| Crystal | Space group | Case | Theory | Remark | Result |
|---|---|---|---|---|---|
| TiTaN2 | I41/amd | interstitial Cu, an ordered alloy | RPBE on r2SCAN geometries | not checked against measurements | heat of solution of Cu from bulk copper 7.24 eV |
| wurtzite AlN containing 20.8 at.% boron relative to total cations | - | stress-free, one quasi-random Al38B10N48 cell | r2SCAN+rVV10 | this method missed its lab check | high-frequency dielectric constant perpendicular to the c axis 4.36; ε_∞,∥ 4.54 |
| clean Ru(0001) | - | reaction SiH(NMe2)3 → Si(NMe2)3* + H* (SiH(NMe2)3 = tris(dimethylamino)silane) at a full inhibitor layer of (dimethylamino)trimethylsilane (bound by SiMe3(NMe2) → SiC5H14N* + ½ H2; 1.9 per nm²), less one molecule per cell,, 1.57 nm² cell | rev-vdW-DF2//r2SCAN+rVV10 | not checked against measurements | reaction energy with the products still adsorbed, referenced to the separated reactants -1.77 eV |
| wurtzite GaN with Y on 8.33% of the cation sites | - | (0001) film at +2% biaxial strain, one quasi-random Ga44Y4N48 cell | r2SCAN+rVV10 | - | average Bader charge of Ga 1.64 e; average Bader charge of Y 2.02 e; average Bader charge of N -1.68 e |
| elementary step SiH3N(C(CH3)(NCH3))(CH3)* → SiH2N(C(CH3)(NCH3))(CH3)* + H* on NiSi(111) with mixed Ni/Si termination | - | - | RPBE//rev-vdW-DF2 | not checked against measurements | reaction energy relative to isolated adsorbed species, without coadsorbate interactions -0.82 eV |
| B2H6 precursor or reactant on an unpassivated monoclinic HfO2(-111) surface | - | coverage 0.76 per nm², intact | ωB97M-V//r2SCAN+rVV10 | not checked against measurements; at best metastable, as a reacted form is lower in r2SCAN+rVV10 | electronic adsorption energy ΔE_ads, exothermic negative -0.63 eV |
| the third intermediate in the aqueous cleavage of the Si-N bond of Si(NH2)3-NHSiH3 (a cluster model of silicon nitride) by water (helped by H3PO4) | - | 3 further explicit waters, etchant at 1 mol/L, associative path; at this point: adduct | ωB97M-V/SMD//B3LYP-D4 | - | Si-N WBO (bond to leaving group) 0.78; IAO atomic charge at the Si centre 1.74 e; intrinsic atomic orbital (IAO) charge of the departing nitrogen -1.18 e; Si-O Wiberg bond order (new bond) 0.72 |
| the gas-phase ion-pair formation e⁻ + TiCl(NMe2) → TiCl⁺ + NMe2⁻ + e⁻ | - | - | r2SCAN-D4//ωB97X-D3(BJ) | not checked against measurements | thermochemical threshold at 0 K 10.28 eV |